Computed values

monoclinic CeAgVO5 (cerium silver vanadium oxide) (#15) / r2SCAN / number of 3d electrons per vanadium atom in filled states: 2.9 / VBM-referenced center of mass of the occupied V 3d partial DOS: -3.78 eV / number of 2p electrons per oxygen atom in filled states: 4.7 / VBM-referenced center of mass of the occupied O 2p partial DOS: -2.66 eV
tetragonal YRhCuSi2 (yttrium rhodium copper silicide) (#119) / r2SCAN / number of 4d electrons per yttrium atom in filled states: 2.2 / barycentre of the filled part of the Y 4d band referenced to the Fermi energy: -2.76 eV / number of 4d electrons per rhodium atom in filled states: 8.5 / barycentre of the filled part of the Rh 4d band referenced to the Fermi energy: -3.07 eV / number of 3d electrons per copper atom in filled states: 9.7 / barycentre of the filled part of the Cu 3d band referenced to the Fermi energy: -3.76 eV
monoclinic F5SbSn (#9) / r2SCAN / number of 5s electrons per tin atom in filled states: 1.7 / VBM-referenced center of mass of the occupied Sn 5s partial DOS: -2.90 eV / number of 5p electrons per tin atom in filled states: 0.8 / VBM-referenced center of mass of the occupied Sn 5p partial DOS: -3.25 eV / number of 5s electrons per antimony atom in filled states: 1.7 / VBM-referenced center of mass of the occupied Sb 5s partial DOS: -5.59 eV
monoclinic EuI2 (europium iodide) (#14) / r²SCAN+rVV10 / number of 5d electrons per europium atom in filled states: 1.3 / number of 4f electrons per europium atom in filled states: 7.0 / VBM-referenced center of mass of the occupied Eu 4f partial DOS: -0.09 eV / number of 5p electrons per iodine atom in filled states: 5.3 / VBM-referenced center of mass of the occupied I 5p partial DOS: -3.68 eV
Pr2SnS5 (Pbam) / r2SCAN / number of 5d electrons per praseodymium atom in filled states: 1.8 / number of 5s electrons per tin atom in filled states: 1.2 / VBM-referenced center of mass of the occupied Sn 5s partial DOS: -8.21 eV / number of 5p electrons per tin atom in filled states: 1.9 / number of 3p electrons per sulfur atom in filled states: 4.7 / VBM-referenced center of mass of the occupied S 3p partial DOS: -2.68 eV
CsNa4Ag3F12 (Im-3) / r2SCAN / number of 5p electrons per cesium atom in filled states: 5.9 / barycentre of the filled part of the Cs 5p band referenced to the Fermi energy: -6.02 eV / number of 4d electrons per silver atom in filled states: 9.0 / barycentre of the filled part of the Ag 4d band referenced to the Fermi energy: -3.35 eV / number of 2p electrons per fluorine atom in filled states: 5.6 / barycentre of the filled part of the F 2p band referenced to the Fermi energy: -3.20 eV
Tl2HgTcCl8 (P-1) / r²SCAN+rVV10 / number of 6s electrons per thallium atom in filled states: 2.0 / VBM-referenced center of mass of the occupied Tl 6s partial DOS: -2.93 eV / number of 6p electrons per thallium atom in filled states: 0.8 / number of 5d electrons per mercury atom in filled states: 9.9 / VBM-referenced center of mass of the occupied Hg 5d partial DOS: -6.14 eV / number of 4d electrons per technetium atom in filled states: 5.1
tetragonal intermetallic Sr2RhCu3Sn4 (#115) / r2SCAN / number of 4d electrons per rhodium atom in filled states: 8.6 / barycentre of the filled part of the Rh 4d band referenced to the Fermi energy: -2.22 eV / number of 3d electrons per copper atom in filled states: 9.8 / barycentre of the filled part of the Cu 3d band referenced to the Fermi energy: -3.24 eV / number of 5s electrons per tin atom in filled states: 1.6 / barycentre of the filled part of the Sn 5s band referenced to the Fermi energy: -7.51 eV
brownmillerite Ba2In2O5 / r2SCAN / number of 2p electrons per oxygen atom in filled states: 5.1 / VBM-referenced center of mass of the occupied O 2p partial DOS: -1.83 eV
hexagonal intermetallic ScGa2 (#191) / r2SCAN / number of 3d electrons per scandium atom in filled states: 2.0 / barycentre of the filled part of the Sc 3d band referenced to the Fermi energy: -1.96 eV / number of 4s electrons per gallium atom in filled states: 1.0 / barycentre of the filled part of the Ga 4s band referenced to the Fermi energy: -7.60 eV / number of 4p electrons per gallium atom in filled states: 2.3 / barycentre of the filled part of the Ga 4p band referenced to the Fermi energy: -3.70 eV
orthorhombic Sc2Cr4Ge5 (scandium chromium germanide) (#72) / r2SCAN / number of 3d electrons per scandium atom in filled states: 2.0 / barycentre of the filled part of the Sc 3d band referenced to the Fermi energy: -2.27 eV / number of 3d electrons per chromium atom in filled states: 5.1 / barycentre of the filled part of the Cr 3d band referenced to the Fermi energy: -2.24 eV / number of 4s electrons per germanium atom in filled states: 1.4 / barycentre of the filled part of the Ge 4s band referenced to the Fermi energy: -9.21 eV
monoclinic CoAuSb6 (cobalt gold antimonide) (#12) / r²SCAN+rVV10 / number of 5p electrons per antimony atom in filled states: 3.3 / barycentre of the filled part of the Sb 5p band referenced to the Fermi energy: -3.63 eV
V3Sb2S6 (P63/mcm) / r2SCAN / number of 3p electrons per sulfur atom in filled states: 4.5 / barycentre of the filled part of the S 3p band referenced to the Fermi energy: -3.86 eV
Sc6CoTe2 (P-62m) / r2SCAN / number of 3d electrons per scandium atom in filled states: 2.0 / barycentre of the filled part of the Sc 3d band referenced to the Fermi energy: -1.48 eV / number of 3d electrons per cobalt atom in filled states: 7.9 / barycentre of the filled part of the Co 3d band referenced to the Fermi energy: -2.04 eV / number of 5s electrons per tellurium atom in filled states: 1.7 / barycentre of the filled part of the Te 5s band referenced to the Fermi energy: -12.86 eV
tetragonal La2Pd4ZnGe3 (lanthanum palladium zinc germanide) (#115) / r2SCAN / number of 3d electrons per zinc atom in filled states: 10 / barycentre of the filled part of the Zn 3d band referenced to the Fermi energy: -7.52 eV / number of 4s electrons per germanium atom in filled states: 1.4 / barycentre of the filled part of the Ge 4s band referenced to the Fermi energy: -8.88 eV / number of 4p electrons per germanium atom in filled states: 2.9 / barycentre of the filled part of the Ge 4p band referenced to the Fermi energy: -2.98 eV
hexagonal AsPt4Sb3 (#187) / r2SCAN / number of 5d electrons per platinum atom in filled states: 9.0 / barycentre of the filled part of the Pt 5d band referenced to the Fermi energy: -3.93 eV / number of 5s electrons per antimony atom in filled states: 1.7 / barycentre of the filled part of the Sb 5s band referenced to the Fermi energy: -9.95 eV / number of 5p electrons per antimony atom in filled states: 3.2 / barycentre of the filled part of the Sb 5p band referenced to the Fermi energy: -4.40 eV